Simulation summary

[r2SCAN+rVV10] Mg(BF4)2 (space group P-3m1): magnetic moment = 0.00 μB/atom
[DFT (r2SCAN)] Pd5GeTe2 (space group I4/mmm): V/N = 19.7 A^3/atom